hybrid DFT (HSE06) run on MgScGa(110) (space group No. 216), 9.0 Å film (remark: doubtful: it includes the strain energy of another functional's geometry) finished: surface energy = 1.10 J/m²
hybrid DFT (HSE06) run on La2PTe (space group R3m), (11-20) surface, 12.7 Å film (remark: doubtful: it includes the strain energy of another functional's geometry) finished: surface energy = 0.94 J/m²
hybrid DFT (HSE06) run on CsRbTe3(110) (space group No. 36), 20.5 Å film finished: surface energy = 0.12 J/m²
DFT (LDA) run on In3Ga2Te5 (space group I4/mmm), (110) surface, 6.1 Å film (remark: doubtful: it includes the strain energy of another functional's geometry) finished: surface energy = 0.26 J/m²
MACE-MPA-0 (machine-learned potential) run on Pu2Pt (space group Pnma), (010) surface, 8.2 Å film finished: surface energy = 0.96 J/m²
optPBE-vdW run on SrAgZn2In(100) (space group No. 44), 6.5 Å film (remark: doubtful: it includes the strain energy of another functional's geometry) finished: surface energy = 0.76 J/m²
hybrid DFT (HSE06) run on Sc3Te4 (space group C2/m), (001) surface, 6.3 Å film (remark: doubtful: it includes the strain energy of another functional's geometry) finished: surface energy = 0.92 J/m²
r²SCAN+D3(BJ)-ATM run on V3Mo(110) (space group No. 63), 14.6 Å film finished: surface energy = 3.27 J/m²